First-principles data

Crystal & Space group & Method & Result & expt. \\
\hline
monoclinic TlHfO(AsO$_4$) & P2$_1$/c, #14 & HSE06 & calculated smallest direct gap 4.88 eV; calculated electronic band gap E$_g$ with SOC included 4.69 eV & - \\
KAlTe2 & I-42d & r2SCAN+rVV10 & calculated smallest direct gap 2.67 eV & - \\
triclinic Ba$_7$Ir$_2$O$_{13}$ & P1, #1 & HSE06 & calculated smallest direct gap 1.94 eV & - \\
α-quartz germanium dioxide & P3$_1$21, #152 & HSE06 & calculated smallest direct gap 5.42 eV; calculated electronic band gap E$_g$ with SOC included 5.37 eV & band gap = 6.6 eV (hexagonal, quartz type) \\
monoclinic CaAl$_2$SiO$_6$ & P2$_1$/c, #14 & HSE06 & calculated smallest direct gap 6.77 eV & - \\
monoclinic Al$_8$OsW$_{11}$O$_{48}$ & P2, #3 & HSE06 & calculated smallest direct gap 2.51 eV; calculated electronic band gap E$_g$ with SOC included 2.51 eV & - \\
tetragonal LiCuP$_2$S$_6$ & P4$_2$/m, #84 & HSE06 & calculated smallest direct gap 2.81 eV & - \\
triclinic GdAgCd$_{10}$O$_8$S$_4$ & P1, #1 & HSE06 & calculated smallest direct gap 1.46 eV & - \\
monoclinic EuMg$_3$(BF$_4$)$_8$ & C2/m, #12 & HSE06 & calculated smallest direct gap 4.44 eV & - \\
orthorhombic ZnAl(PO$_4$)F$_2$ & Pna2$_1$, #33 & HSE06 & calculated smallest direct gap 6.99 eV; ρ 4.11 g/cm3; E$_{compound}$ − E$_{competing}$ phases 74 meV/atom & - \\
trigonal Sc$_4$In$_2$O$_9$ & P$\bar{3}$c1, #165 & HSE06 & calculated smallest direct gap 5.43 eV & - \\
wollastonite-type calcium metagermanate & - & HSE06 & calculated smallest direct gap 5.55 eV & - \\
cubic BaSe$_2$ (barium diselenide) & Pa$\bar{3}$, #205 & HSE06 & calculated smallest direct gap 2.77 eV & - \\
orthorhombic CaAl$_2$ON$_2$ & Cmc2$_1$, #36 & HSE06 & calculated smallest direct gap 4.39 eV; ρ 3.13 g/cm3; E$_{compound}$ − E$_{competing}$ phases 115 meV/atom & - \\
monoclinic MgAu$_2$O$_4$ & C2/c, #15 & HSE06 & calculated smallest direct gap 2.80 eV; calculated electronic band gap E$_g$ with SOC included 2.71 eV & - \\
monoclinic Pa$_2$GeO$_6$ & Cm, #8 & r2SCAN & calculated smallest direct gap 1.92 eV & - \\
monoclinic Ag$_2$CdSiSe$_3$S & Cm, #8 & HSE06 & calculated smallest direct gap 1.65 eV & - \\
trigonal PbMgTeO$_6$ & P321, #150 & HSE06 & calculated smallest direct gap 2.16 eV & - \\
calcium ferrite-type magnesium aluminate & - & HSEsol & calculated smallest direct gap 7.32 eV; ρ 4.03 g/cm3; E$_{compound}$ − E$_{competing}$ phases 83 meV/atom & MgAl2O4 (spinel, Fd-3m): density = 3.6 g/cm³ (296 K) \\
wurtzite gallium nitride & P6$_3$mc, #186 & r2SCAN & calculated smallest direct gap 2.35 eV & band gap = 3.4 eV (2H) \\
Ba9Sc2Si6O24 & R-3 & HSE06 & calculated smallest direct gap 6.42 eV & - \\
HgTe7 & P3121 & HSE06 & calculated smallest direct gap 1.20 eV & - \\
LiAlAs4 & F222 & HSE06 & calculated smallest direct gap 1.93 eV & - \\
monoclinic SrY$_2$F$_8$ & C2/m, #12 & r2SCAN0 & calculated smallest direct gap 10.76 eV; ρ 4.83 g/cm3; E$_{compound}$ − E$_{competing}$ phases 24 meV/atom & - \\